Ti2Ni2AlBi (I-42d), Sb on the Bi site, at the chemical potential limit most favorable to the defect
functional: r²SCAN with HSE06 band edges
remark: Its formation energy is below zero at every Fermi level, so either the crystal takes up this defect in bulk, or a competing phase that would limit it isn't listed
defect formation energy ΔHD,q (q = 0, EF = EV): -0.24 eV

monoclinic Dy2O3(010) surface (C2/m), outermost layer Dy2O3, subsurface Dy2O3
functional: DFT (r2SCAN)
change in distance of the outermost Dy atoms from the slab midplane on relaxation: -0.12 angstrom

LaGaTe2 (P21/m), O on the Te site, 2e site at (0.7, 0.25, 0.42), most favorable growth conditions for the defect
functional: r²SCAN+rVV10 with HSE06 band edges
remark: further charges may be stable
defect formation energy ΔHD,q (q = +2, EF = EV): 2.27 eV
defect formation energy ΔHD,q (q = 0, EF = EV): 2.06 eV
defect formation energy ΔHD,q (q = -1, EF = EV): 3.23 eV
defect formation energy ΔHD,q (q = -2, EF = EV): 4.39 eV
defect formation energy ΔHD,q (q = -3, EF = EV): 5.84 eV
defect formation energy ΔHD,q (q = -4, EF = EV): 7.36 eV

Mn5SiB2 (I4/mcm), dilute Al solute
functional: DFT (r2SCAN)
remark: it replaces Si; with a chemical potential of -1.13 eV for the replaced atom
E_sol relative to the pure solute element: 0.10 eV

BaSb2O6 (P-31m), vacancy on the Sb sublattice
functional: hybrid DFT (HSE06)
(4-/5-) thermodynamic transition level above the valence band edge: 4.55 eV
(4-/5-) thermodynamic transition level below the conduction band edge: 0.28 eV

SbAsSe3 (Pnma), Ge on the As site, at the chemical potential limit most favorable to the defect
functional: r²SCAN+rVV10 with HSE06 band edges
formation energy ΔEf with the Fermi level at the center of the bandgap: 0.45 eV

Ag2In2Se3S (C2), Sn on the In site
functional: hybrid DFT (HSE06)
(+/0) thermodynamic transition level above the valence band edge: 1.15 eV
(+/0) thermodynamic transition level below the conduction band edge: 0.01 eV

Hf3O3N2 (Cmcm), C on the O site, 4c position, (x, y, z) = (0, 0.75, 0.25)
functional: r²SCAN with HSE06 band edges
remark: further charges may be stable
ZPL position for electron capture by a center of charge +4: 2.64 eV
Franck–Condon relaxation energy on electron trapping by the +4 charge state: 0.98 eV
mean phonon energy ħω for electron capture at q = +4: 64 meV
lower bound to the Huang-Rhys S factor for electron capture at a centre in charge state +4: 15.3
configuration-coordinate crossing-point barrier for electron capture by the +4 charge state: 0.71 eV
peak photon energy emitted if electron capture by the +4 charge state is radiative: 1.66 eV

Sr2SiO4(011) surface (Fddd), outermost layer Sr, subsurface O, from the bulk band edges
functional: hybrid DFT (HSE06)
electron affinity: 0.80 eV

NdFe4Al8(100) surface (I4/mmm), outermost layer NdAl4, subsurface Al
functional: DFT (r2SCAN)
work function Φ: 4.03 eV

Pr4Ga2O9 (P21/c), Pr self-interstitial
functional: hybrid DFT (HSE06)
remark: further charges may be stable; 4f levels left out
(3+/+) thermodynamic transition level above the valence band edge: 3.90 eV
(3+/+) thermodynamic transition level below the conduction band edge: 1.25 eV

NaCa2Si3O8(OH) (P-1), vacancy on the Si sublattice, lattice site 2i, frac. coords [0.15, 0.55, 0.78]
functional: r²SCAN with HSE06 band edges
ZPL position for electron capture by a center of charge -1: 3.71 eV
Franck–Condon relaxation energy on electron trapping by the -1 charge state: 2.43 eV
peak photon energy emitted if electron capture by the -1 charge state is radiative: 1.28 eV
emission linewidth at 300 K for electron capture by the -1 charge state: 1.02 eV

beta-Ga2O3 (C2/m), Ti on the Ga site complexed with Zr on the Ga site
functional: PBE0
(2+/+) thermodynamic transition level above the valence band edge: 3.53 eV

PtAgB(0001) surface (R-3m), outermost layer Ag, subsurface Pt
functional: DFT (r2SCAN)
azimuthally averaged tensile surface stress: 0.1 N/m

Co5Al4Ge(101) surface (P4/mmm), outermost layer CoAl, subsurface CoAl and CoGe
functional: DFT (r2SCAN)
azimuthally averaged tensile surface stress: 2.1 N/m

InSiO3 (P-31m), vacancy on the Si sublattice
functional: r²SCAN with HSE06 band edges
remark: further charges may be stable
unpaired electron count at charge +1: 5
unpaired electron count at charge 0: 4
unpaired electron count at charge -1: 3
unpaired electron count at charge -2: 2
unpaired electron count at charge -3: 1
unpaired electron count at charge -4: 0.00

Rb2Hg3S4 (Ibam), S self-interstitial, at the chemical potential limit most favorable to the defect
functional: r²SCAN+rVV10 with HSE06 band edges
formation energy ΔEf with the Fermi level at the center of the bandgap: 0.84 eV

CaGe(PO4)2(11-2) surface (C2/m), outermost layer O, subsurface O
functional: DFT (r2SCAN)
computed surface gap: 4.29 eV

4H-SiC, Ga on the Si site complexed with an interstitial H atom
functional: hybrid DFT (HSE06)
binding energy Eb for Ga_Si^{-} + H_i^{+} → (Ga_Si-H_i)^{0} (isolated defects minus complex): 1.22 eV
binding energy Eb for Ga_Si^{-} + H_i^{-} → (Ga_Si-H_i)^{2-} (isolated defects minus complex): -0.43 eV

Y3ScO6 (Cmc21), interstitial H atom, at the chemical potential limit most favorable to the defect
functional: r²SCAN with HSE06 band edges
defect formation energy ΔHD,q (q = +1, EF = EV): -1.79 eV
defect formation energy ΔHD,q (q = -1, EF = EV): 4.91 eV

alpha-Al2O3 (R-3c), C on Al's site next to C on Al's site
functional: DFT (r2SCAN)
metastable (2+/+) thermodynamic transition level above the valence band edge: 3.49 eV
metastable (-/2-) thermodynamic transition level above the valence band edge: 4.32 eV
metastable (2-/3-) thermodynamic transition level above the valence band edge: 5.20 eV

V0.75Mg0.25B2 (P6/mmm), randomly mixed alloy
functional: DFT (r2SCAN)
atomic volume: 8.1 Å³ per atom

CuInTe2 (I-42d), vacancy on the Te sublattice
functional: r²SCAN+rVV10 with HSE06 band edges
(0/-) thermodynamic transition level above the valence band edge: 0.81 eV
(0/-) thermodynamic transition level below the conduction band edge: 0.21 eV
(-/2-) thermodynamic transition level above the valence band edge: 0.93 eV
(-/2-) thermodynamic transition level below the conduction band edge: 0.09 eV

zinc-blende SiGe (F-43m), vacancy of Si next to interstitial O, an ordered alloy
functional: hybrid DFT (HSE06)
remark: v_Si–O_i(-2) can rearrange into a lower defect; shallow levels aren't counted
most negative stable charge state: -2 e